Simulation summary

When a surface Ti atom (bonded to 5 O, and to N of the adsorbate; 0.7 Å below the adsorbate-free surface's top heavy atom; one of 2 alike) beside intact adsorbed SiH(NMe2)3 on bare (101) surface of anatase TiO<sub>2</sub> (adsorbate coverage of 0.86 per nm²) is calculated with r2SCAN ΔSCF on r2SCAN+rVV10 geometries (remark: its lab check passed, but had no case like this; its calibration, in a metal, may not carry over; at best metastable, as a reacted form is lower; less sure, as electrons probably drifted into a level that the hole pulls down; less sure for a transition metal in a compound), the Ti 2p3/2 BE (vs. E<sub>vac</sub> of the adsorbate-free surface, one-point calibration to experiment) is 463.30 eV.
We ran r2SCAN ΔSCF on r2SCAN+rVV10 geometries on a surface Ti atom (bonded to 5 N, and to F of the adsorbate; level with the adsorbate-free surface's top heavy atom; one of 4 alike) beside the adsorbed product of the step WF6 → WF5* + F* on bare TiN (100) substrate (adsorbate coverage of 0.86 per nm²) (remark: its lab check passed, but had no case like this; the program warned about the relaxation's electronic state; its calibration, in a metal, may not carry over; the product may have lower forms) and found that its binding energy of the Ti 2p3/2 photoemission line (zero at the Fermi level, calibrated using one measured line) is 454.93 eV.